Calculated properties

Compound; Space group; System; Theory; Remark; Result
wurtzite aluminum nitride; -; Cl_{N}, overall spin moment 0 μB when the defect charge is +2, 1 μB when it is +1; DD-r2SCAN; "from an extrapolated curve; such values missed their lab check"; "Franck–Condon energy EFC in final charge state +1, from the ground-state geometry of initial charge state +2 1.35 eV; SHR in charge state +1, from the geometry of charge state +2 22"
bare CoSi2(111), ending in a Si-Co-Si trilayer; -; "C atom (bonded to H and 2 C; one of 4 alike) of intact adsorbed benzotriazole, coverage 0.91 per nm²"; r2SCAN+rVV10; -; "C–H bond length 1.08 angstrom; r(C-C) 1.39 angstrom; height along the surface normal, measured from the adsorbate-free slab's topmost heavy atom 3.7 angstrom"
hafnium oxide (HfO2); -; Hf PKA, baddeleyite, monoclinic angle β = 99°, a < b < c, 7 O nearest neighbours, 192-atom box at 0 K, PKA kicked along [-1 0.71 -0.52], 22° off the direction to a bonded neighbour, path passing 0.8 Å from the O atom 4.9 Å in front; r2SCAN molecular dynamics; -; largest single-atom E_kin excluding the struck atom, following a recoil of 35.7 eV 6.0 eV
S at the coincidence-site interface formed by Ru(0001) and wurtzite-type AlN(000-1) with N termination; -; Γ = 1/0.76 atoms/nm², 4:3 interface supercell, twisted by 30°, AlN lattice strained 0.5% and 0.5%; DFT-PBEsol; "not checked against measurements; an idealized interface, with no sites tried inside the AlN"; lowest segregation energy, referenced to a substitutional site in bulk Ru (negative values favour segregation) -2.25 eV
In2O3 in the amorphous state; -; "O atom (bonded to 3 In; 2.56 Å from the defect) at an O vacancy holding two H (charge 0; as two H on metals; the missing O was bonded to 4 In; nearest metals In at 2.1 Å, In at 2.2 Å, In at 2.4 Å, In at 2.9 Å and In at 3.9 Å)"; LAK on r2SCAN geometries; "such values missed their lab check; a learned potential made the glass"; NQCC C_Q for ¹⁷O 4.06 MHz
SiH2I2_ad on the Si termination of tetragonal WSi2(112) already bearing I adatoms at an areal density of 5.6 nm⁻²; -; supercell area of 1.24 nm²; rev-vdW-DF2; "the surface itself rearranges; the layer has a lower arrangement that the search missed; may include a further rebuilding of the surface"; "Bader charge on the adsorbate (net) 0.00 e; change in surface work function after adsorption 0.10 eV; highest harmonic vibrational frequency of the adsorbate 2198 cm^-1"
amorphous gallium zinc oxide with an atomic Ga:Zn ratio of 5:1; -; O atom (bonded to 3 Ga at 1.86 to 1.96 Å) (the 3rd highest in coupling of 3 such), quenched structure 8, no defects; HSE06 on r2SCAN geometries; "such values missed their lab check; a learned potential made the glass"; NQCC C_Q for ¹⁷O 3.68 MHz
4H-SiC; P63mc; As on Si's site next to interstitial H, on the quasi-cubic site of Si, net spin 0 μB at charge +2 and 1 μB at charge +1, in a metastable form at charge +2; DFT-HSE06; "one charge is never the lowest (negative U); the pair isn't bound at some charges; such energies were too low in their lab check"; "E_opt (vertical), electron photoionization to the conduction band from charge +1 2.79 eV; classical (Franck-Condon) emission energy for radiative hole capture at charge +1 0.35 eV"
Ru(0001) (clean); -; band of the umbrella of CH3 bonded to C (4 modes per cell) at the reacting site after the step SiH3(NiPr2) → SiH3* + NiPr2*, 1.0 nm² surface cell; r2SCAN+rVV10; "not checked against measurements; the product may have lower forms"; IIR per cell (E ⊥ surface) 7.0 km/mol
monoclinic gallium oxide; -; Ca_{Ga}-Ga_{i} complex, charge-state-specific ground-state geometry; DFT-r2SCAN; not checked against measurements; "defect relaxation volume for q = 0 32.1 Å³; rate of change of formation energy with (001) in-plane biaxial tensile strain at charge 0 -522 meV/%; strain derivative of the defect formation energy under uniaxial tension along [100], charge state 0 -155 meV/%"
Nb5B6; Cmmm, #65; (101) top surface, current along [10-1], single crystal, fully diffuse surfaces, setting with a < b; r2SCAN + a Boltzmann size-effect model; "not checked against measurements; its bulk resistivity comes from a calculation that missed its lab check"; "resistivity at 295 K for a film thickness of 5 nm 23.1 uOhm cm; resistivity at 295 K for a film thickness of 10 nm 17.8 uOhm cm; resistivity at 295 K for a film thickness of 20 nm 15.0 uOhm cm"
diamond-cubic germanium; Fd-3m, #227; Sn_{Ge}-F_{i} complex, at the measured lattice, charge +1, atom: F with 1 Ge at 1.88 Å and 1 Sn at 2.08 Å, part of the defect; DFT-r2SCAN; -; F Bader charge q (ground state) -0.78 e
monoclinic ZrO2; P21/c; Hf on Zr's site next to interstitial O, charge +1, spin 1/2, about C1 symmetry, nucleus: O with 3 Zr at 2.07 to 2.15 Å and 1 O at 2.23 Å, 2.23 Å from the atom with the most spin; DD-PBE0 on HSE06 geometries; this charge is never the stable one; "isotropic hyperfine parameter a for ¹⁷O -28.1 MHz; uniaxial hyperfine constant b of the oxygen-17 nucleus (A∥ = a + 2b) -30.5 MHz; ¹⁷O CQ -1.98 MHz; ∫(ρ↑ − ρ↓) dV over the atom's Voronoi cell 0.181 electrons"
the reaction MoO2Cl2* → MoO2Cl* + Cl* on Si-terminated Mo3Si(110) precovered with 17.7 Mo per nm²; -; 1.35 nm² cell; r2SCAN+rVV10//rev-vdW-DF2; "the same calculation in rev-vdW-DF2 missed its lab check on clean surfaces' barriers; an adsorbed state may be short-lived; it may split as it lands"; forward activation barrier from the adsorbed reactant 0.06 eV
SiH2I2/hydroxylated wz-ZnO(0001) with a bridging OH coverage of 5.6 nm⁻²; -; coverage 0.92 per nm², reacted: split into SiH2 (on O) and 2 × I (on Zn), 2 I-Si bonds opened; r2SCAN+rVV10; "not checked against measurements; the slab has an unscreened polarization field; other products may be lower"; reactive adsorption energy from the gas (negative if exothermic) -5.50 eV
Si(100)-(2×1) surface with all dimers doubly occupied by F (one per dimer atom); -; one impact of a neutral 25 eV Xe atom, polar angle 0°, aim 0.1 Å from highest Si, trajectory clearing F at 1.5 Å above the top by 0.59 Å and Si at the top by 0.10 Å, T_slab = 0 K; r2SCAN molecular dynamics; "not checked against measurements; one trajectory, not a mean"; "kinetic energy of the scattered Xe 2.38 eV; fraction of incident energy retained by the reflected Xe 9.5 %; exit angle of the scattered Xe from the surface normal 4 degrees; angular deflection of the scattered xenon from its initial direction 176 degrees"
hafnium silicate (HfSiO4); I41/amd, #141; Ag diffusing interstitially, path: the lowest for long-range travel along one line, charge 0; DFT-HSE06; "a rival form or path lies close; the supercell may bias an open shell's anisotropy; not checked against measurements"; "minimum eigenvalue of ΔPij = Pij(saddle) − ⟨Pij(ground state)⟩, averaged over orientations, P being the elastic dipole tensor (positive for expansion) -3.5 eV; second-largest eigenvalue of the migration dipole tensor P_sad − ⟨Pgs⟩, ground state averaged over its orientations, positive sign for dilation 0.2 eV; highest principal value of the activation elastic dipole tensor (saddle point minus orientation-averaged ground state, positive for expansion) 0.2 eV"
elementary step Al(dmap)(CH3)* → Al(CH3)* + dmap* on Ni2Al3(10-11) (Al termination); -; dmap: 1-dimethylamino-2-propoxide; rev-vdW-DF2; this method puts whole depositions too far uphill; ΔEr (each adsorbed species calculated separately) -0.21 eV
V_Si near the pseudomorphic Ge/Si(001) interface; -; Si side of interface 1, 7.5 Å in, site bound to 4 Si; DFT-r2SCAN; "one site in one model; one charge is only metastable; the same calculation in HSE06 missed its lab check"; "defect level (0/-1) above EV of germanium -0.36 eV; defect level (-1/-2) above EV of germanium -0.27 eV"
clean InP (110) facet; -; reaction Te (adatom) + P (top layer) → Te (top layer) + P (adatom) (an adatom's exchange into the top layer), 1.47 nm² supercell; transition-state theory on HSE06-D3(BJ)//r2SCAN+rVV10; not checked against measurements; "log k (base 10, s⁻¹), 400 °C 4.7; log k (base 10, s⁻¹), 550 °C 6.2; log k (base 10, s⁻¹), 700 °C 7.2"
a free-standing (101) film of 6 cation layers cut from tetragonal (P42/nmc) Hf0.5Zr0.5O2; -; indexed on a 3.6 × 3.6 × 5.2 Å cell, Hf and Zr in alternate planes, bare, doped with 2 Lu for Hf and 1 O vacancy per 45 Å² cell, dopants in the outermost cation layer; r2SCAN on r2SCAN+rVV10 geometries; "the same calculation in r2SCAN+rVV10 missed its lab check; the doped film is only metastable; the doped film is only metastable with the dopants in the middle; includes a rearrangement of a face with the dopants in the middle"; segregation energy per Lu atom from the film center, negative if favored -0.423 eV per Lu
Mo(110) (clean surface); -; O atom (bonded to C and Ru, and to 2 Mo of the surface) of intact adsorbed Ru(acac)3, adsorbate coverage of 0.65 per nm²; r2SCAN ΔSCF on r2SCAN+rVV10 geometries; "not checked against measurements; partly dissociated, with a bond stretched by over 18%; at best metastable, as a reacted form is lower"; "work-function-corrected O 1s binding energy shift vs. O with 2 bonded H neighbours in H2O vapour (Φ of the adsorbate-free surface added) -3.55 eV; initial-state O 1s binding energy shift (vs. O bound to 2 H in gaseous H2O, work function of the adsorbate-free surface added) 1.92 eV; final-state (FS) term of the O 1s CLS (ref. O bound to 2 H in H2O gas, adsorbate-free surface WF added) -5.47 eV"
gas-phase dissociative electron attachment e⁻ + S(OtBu)2 → S(OtBu)⁻ + OtBu; -; -; ωB97M-V//ωB97X-D3(BJ); not checked against measurements; thermodynamic threshold energy at 0 K 1.19 eV
NiF2(110) facet; -; reaction Ni* + F* + C2H6(g) → Ni(C2H5)* + HF(g) at a top Ni atom (originally bonded to 5 F), 1.20 nm² supercell; HSE06-D3(BJ)//r2SCAN+rVV10; not checked against measurements; energy of reaction for ligand uptake 2.49 eV